First-principles data

ZrRuSi (space group P-62m, No. 189), P = 12 GPa | PBEsol (remark: doubtful) | density of states within about 0.2 eV of the Fermi level: 0.426 states/eV per atom
BaZrPb6 (space group P4/mmm, No. 123), keeping the BaZrIn6 lattice | PBEsol | density of states within about 0.2 eV of the Fermi level: 0.608 states/eV per atom
Hf2S (space group P6_3/mmc, No. 194), P = 4 GPa | r²SCAN (remark: doubtful: the average over energy may be far from the value at the Fermi level itself, and can even change the other way) | density of states within about 0.2 eV of the Fermi level: 0.361 states/eV per atom
MoMnO4 (space group Cmmm, No. 65) | rSCAN | density of states within about 0.2 eV of the Fermi level: 0.345 states/eV per atom | spin polarisation near the Fermi level: 25.43 % | largest spin moment on one atom: 3.278 μB
TaOSe (space group Pmn2_1, No. 31) | revPBE | density of states within about 0.2 eV of the Fermi level: 0.554 states/eV per atom
TiZrCu (space group I4mm), on the lattice of HfZrCu | PBEsol | density of states within about 0.2 eV of the Fermi level: 0.664 states/eV per atom | mean Fermi velocity: 3.132 10⁵ m/s
Hf2WMoN4 (space group C2/m, No. 12) | AM05 | density of states within about 0.2 eV of the Fermi level: 0.250 states/eV per atom
NbMo3N4 (space group P2/m, No. 10), under uniaxial strain of -1.5% in the [001] direction | r²SCAN | density of states within about 0.2 eV of the Fermi level: 0.459 states/eV per atom | energy relative to the unstrained cell: 5.075 meV/atom | uniaxial stress, positive in tension: -10.64 GPa
Fe2OS (space group R-3m, No. 166) | PBE (remark: not the ground state) | density of states within about 0.2 eV of the Fermi level: 1.035 states/eV per atom | mean Fermi velocity: 2.269 10⁵ m/s | spin polarisation near the Fermi level: -40.11 % | largest spin moment on one atom: 2.928 μB
rock-salt NbC (space group Fm-3m) | PBEsol | density of states within about 0.2 eV of the Fermi level: 0.360 states/eV per atom | mean Fermi velocity: 8.196 10⁵ m/s
AgCuAl2 (space group Pmmm, No. 47) | optB86b-vdW | density of states within about 0.2 eV of the Fermi level: 0.250 states/eV per atom | mean Fermi velocity: 11.13 10⁵ m/s
HfZrSi3 (space group Cc, No. 9), ε_biax = -3.6% in the (001) plane | PBEsol | density of states within about 0.2 eV of the Fermi level: 0.456 states/eV per atom